At the HSE06 level, TiRhZn (C2/c, #15) shows a Debye temperature from elastic constants of 352.1 K. According to PBEsol, Au2Al2SSe3 (C2) has a Debye temperature from elastic constants of 170.4 K. According to PBEsol, Pt2Pd2Mg (Immm) has a Debye temperature from elastic constants of 305.1 K. At the PET-MAD-S 1.6 (machine-learned potential) level, LiAgLuBiTe4 (P2/m) shows a Debye temperature from elastic constants of 169.9 K.